Simulation summary

a-In-Zn-O (cation ratio In:Zn = 5:1), O atom (bonded to 3 In at 2.03 to 2.09 Å), quenched sample no. 1, free of defects
functional: LAK on r2SCAN geometries
remark: such values missed their lab check; a learned potential made the glass
¹⁷O quadrupolar coupling constant C_Q: 4.78 MHz

low-density a-InGaZnO<sub>4</sub> model with ρ = 5.24 g·cm⁻³, O atom (bonded to 2 In and 1 Ga; 2.92 Å from the defect) at an O vacancy holding one H (charge -1; as H on metal; the missing O was bonded to 2 Ga and 2 Zn; nearest metals Ga at 1.8 Å, Zn at 2.5 Å, Ga at 2.9 Å, In at 3.3 Å and Zn at 3.5 Å)
functional: r2SCAN meta-GGA
remark: such values missed their lab check; a learned potential made the glass; it may ionize in a larger cell; metals trap two of the electrons, and in HSE06 such forms are almost never as stable as charge +1; includes a lasting rearrangement of the glass; the sign means little, as η is near 1
¹⁷O quadrupolar coupling constant C_Q: -3.73 MHz
quadrupole asymmetry parameter η: 0.93

amorphous phase of In-Ga-Zn-O with 10:1:1 cation stoichiometry, O atom (bonded to 4 In; 2.68 Å from the defect) at an O vacancy holding one H (charge -1; as H on metal; the missing O was bonded to 4 In; nearest metals In at 1.7 Å, In at 1.9 Å, In at 2.2 Å, In at 3.1 Å and In at 3.7 Å)
functional: r2SCAN meta-GGA
remark: such values missed their lab check; a learned potential made the glass; it may ionize in a larger cell; metals trap two of the electrons, and in HSE06 such forms are almost never as stable as charge +1
¹⁷O quadrupolar coupling constant C_Q: 1.48 MHz
quadrupole asymmetry parameter η: 0.54

amorphous phase of In-Ga-Zn-O with 4:2:3 cation stoichiometry, O atom (bonded to 3 In and 1 Zn at 1.94 to 2.27 Å), quenched sample no. 5, free of defects
functional: HSE06 on r2SCAN geometries
remark: such values missed their lab check; a learned potential made the glass
¹⁷O quadrupolar coupling constant C_Q: -1.87 MHz

a-In-Ga-O (cation ratio In:Ga = 3:1), O atom (bonded to 2 In and 1 Ga at 1.84 to 2.11 Å), quenched sample no. 4, free of defects
functional: HSE06 on r2SCAN geometries
remark: such values missed their lab check; a learned potential made the glass
¹⁷O quadrupolar coupling constant C_Q: 4.98 MHz

In<sub>2</sub>O<sub>3</sub> (amorphous), O atom (bonded to 3 In at 2.05 to 2.11 Å), quenched sample no. 3, free of defects
functional: r2SCAN meta-GGA
remark: such values missed their lab check; a learned potential made the glass
¹⁷O quadrupolar coupling constant C_Q: 5.04 MHz
quadrupole asymmetry parameter η: 0.62

amorphous phase of In-Ga-Zn-O with 5:1:6 cation stoichiometry, O atom (bonded to 4 In at 2.10 to 2.60 Å), quenched sample no. 1, free of defects
functional: r2SCAN with semicore states
remark: such values missed their lab check; a learned potential made the glass
¹⁷O quadrupolar coupling constant C_Q: 3.52 MHz

a-In-Ga-O (cation ratio In:Ga = 1:2), O atom (bonded to 1 In and 2 Ga at 1.80 to 2.14 Å), quenched sample no. 2, free of defects
functional: LAK on r2SCAN geometries
remark: such values missed their lab check; a learned potential made the glass
¹⁷O quadrupolar coupling constant C_Q: 4.74 MHz